Calculated properties

Formula; Space group; Functional; Mean atomic volume [Å³/atom]
Ca6SO2Cl6; P-31m; rVV10; 22.7